crystal	symmetry	method	conduction-band effective mass [m0]
Ba3CaTe2Se2	Ima2	AM05	0.35